First-principles data

At the harmonic transition-state theory on optB88-vdW//rev-vdW-DF2 level, the reaction cyclo[CCCH2CH2CCHCH2CH]* + O* → cyclo[CCCH2CH2CCCH2CH]* + OH* on Ir(111) (remark: the same calculation in rev-vdW-DF2 missed its lab check on barriers) shows a log10 of the forward reaction rate per site in s⁻¹ at unit coverages and 200 °C of -0.4, a log10 of the forward reaction rate per site in s⁻¹ at unit coverages and 300 °C of 2.1, a log10 of the forward reaction rate per site in s⁻¹ at unit coverages and 400 °C of 3.8 and a log10 of the backward rate constant in site⁻¹ s⁻¹ at 300 °C and unit coverages of 3.7. According to harmonic transition-state theory on r2SCAN+rVV10//rev-vdW-DF2, the reaction of adsorbed cyclo[CCHCHCHCHCH] with adsorbed O to adsorbed cyclo[CCCHCHCHCH] and OH on Ru(0001) (remark: the same calculation in rev-vdW-DF2 missed its lab check on barriers) has a log10 of the forward reaction rate per site in s⁻¹ at unit coverages and 200 °C of -6.8, a log10 of the forward reaction rate per site in s⁻¹ at unit coverages and 300 °C of -3.3, a log10 of the forward reaction rate per site in s⁻¹ at unit coverages and 400 °C of -0.8 and a log10 of the backward rate constant in site⁻¹ s⁻¹ at 300 °C and unit coverages of 6.9. At the harmonic transition-state theory on r2SCAN+rVV10//rev-vdW-DF2 level, the elementary step HN(CH3)2* → N(CH3)2* + H* over the silicon-terminated (021) facet of C49-phase TiSi2 (axis convention a < c < b) (remark: the same calculation in rev-vdW-DF2 missed its lab check on barriers) shows a log10 k_f(200 °C) in s⁻¹ of 4.6, a log10 k_f(300 °C) in s⁻¹ of 6.0, a log10 k_f(400 °C) in s⁻¹ of 7.0, a log10 of the backward rate constant in site⁻¹ s⁻¹ at 300 °C and unit coverages of 0.7 and a log10 of the reactive uptake coefficient per gas-surface collision at T = 300 °C of -0.9. According to harmonic transition-state theory on rev-vdW-DF2, the elementary step MoOBr* + * → MoO* + Br* on Mo3Si(110) with Si termination (remark: this method missed its lab check on barriers) has a log10 k_f(200 °C) in s⁻¹ of 5.9, a log10 k_f(300 °C) in s⁻¹ of 7.1, a log10 k_f(400 °C) in s⁻¹ of 7.9 and a log10 of the backward rate constant in site⁻¹ s⁻¹ at 300 °C and unit coverages of 11.8. According to harmonic transition-state theory on RPBE//rev-vdW-DF2, CH3C(CH2)CH2(ads) → CH3C(CH)CH2(ads) + H(ads) on NiAl(110) with mixed Al/Ni termination has a log10 k_f(200 °C) in s⁻¹ of 2.1, a log10 k_f(300 °C) in s⁻¹ of 3.8, a log10 k_f(400 °C) in s⁻¹ of 5.1 and a log10 of the backward rate constant in site⁻¹ s⁻¹ at 300 °C and unit coverages of 7.2. At the harmonic transition-state theory on r2SCAN+rVV10//rev-vdW-DF2 level, the loss of one I atom from adsorbed CH3CH2I to the Mo(110) surface, leaving C2H5* and I* (remark: the same calculation in rev-vdW-DF2 missed its lab check on barriers) shows a log10 k_f(200 °C) in s⁻¹ of 10.9, a log10 k_f(300 °C) in s⁻¹ of 11.3, a log10 k_f(400 °C) in s⁻¹ of 11.6, a log10 of the backward rate constant in site⁻¹ s⁻¹ at 300 °C and unit coverages of -8.3 and a log10 of the reactive uptake coefficient per gas-surface collision at T = 300 °C of 0.0. According to harmonic transition-state theory on optB88-vdW//rev-vdW-DF2, the bond scission step SiCl3N(C(CH3)(NCH3))(CH3)* → SiCl2N(C(CH3)(NCH3))(CH3)* + Cl* on the Si termination of CoSi2(111) (remark: the same calculation in rev-vdW-DF2 missed its lab check on barriers; a lower, chelated state may have been missed; the saddle is mainly another motion than the bond's breaking) has a log10 k_f(200 °C) in s⁻¹ of 5.2, a log10 k_f(300 °C) in s⁻¹ of 6.7 and a log10 k_f(400 °C) in s⁻¹ of 7.7. According to harmonic transition-state theory on rev-vdW-DF2, the reaction SiHOH* → OH* + SiH* on Si-terminated tetragonal MoSi2(112) (remark: this method missed its lab check on barriers) has a log10 k_f(200 °C) in s⁻¹ of 8.6, a log10 k_f(300 °C) in s⁻¹ of 9.2 and a log10 k_f(400 °C) in s⁻¹ of 9.7. According to harmonic transition-state theory on rev-vdW-DF2, the reaction of adsorbed Al(CH3)3F with adsorbed RhF5 to form adsorbed Al(CH3)2F and Rh(CH3)F5 on Rh(111) (remark: this method missed its lab check on barriers; a bond is so stretched that an adsorbate may be little more than its pieces; a pose with a barely broken bond is lower; only an estimate, as no saddle converged; further bonds break past the saddle) has a log10 of the forward reaction rate per site in s⁻¹ at unit coverages and 200 °C of 7.7, a log10 of the forward reaction rate per site in s⁻¹ at unit coverages and 300 °C of 8.5 and a log10 of the forward reaction rate per site in s⁻¹ at unit coverages and 400 °C of 9.0. According to harmonic transition-state theory on RPBE//rev-vdW-DF2, the reaction BH2Cl* → BHCl* + H* on Cu(111) has a log10 k_f(200 °C) in s⁻¹ of 9.3, a log10 k_f(300 °C) in s⁻¹ of 10.0, a log10 k_f(400 °C) in s⁻¹ of 10.5, a log10 of the backward rate constant in site⁻¹ s⁻¹ at 300 °C and unit coverages of 10.9 and a log10 of the reactive uptake coefficient per gas-surface collision at T = 300 °C of -4.7. At the harmonic transition-state theory on RPBE//rev-vdW-DF2 level, the reaction CH3C(CH2)N* → CH3CCH2* + N* on N-terminated ε-TaN(10-11) shows a log10 k_f(200 °C) in s⁻¹ of -0.3, a log10 k_f(300 °C) in s⁻¹ of 2.1, a log10 k_f(400 °C) in s⁻¹ of 3.8 and a log10 of the backward rate constant in site⁻¹ s⁻¹ at 300 °C and unit coverages of 0.0.